Simulation summary

| Formula | Symmetry | Case | Functional | Density of electronic states g(E) within roughly 0.2 eV on either side of the Fermi level [states/eV per atom] |
|---|---|---|---|---|
| Sr2Ag2AsPb | P-6m2 | (11-20) surface, 7.1 Å film | GGA-PBE | 0.829 |